First-principles data

SrFeF5 (P21/c), (001) surface, ending in F over F and F by r2SCAN+U → surface energy 0.48 J/m2